DFT results

tin ditelluride (space group P2<sub>1</sub>/m) by r²SCAN+rVV10 -> average net Bader charge per Sn atom 0.69 e, average net Bader charge per Te atom -0.34 e
Np3 O12 Rb4 Y1 (space group I4/mmm) by r²SCAN+U -> distance between the nearest neptunium and oxygen atoms 1.98 angstrom, distance between the nearest yttrium and oxygen atoms 2.29 angstrom, distance between the nearest rubidium and oxygen atoms 3.04 angstrom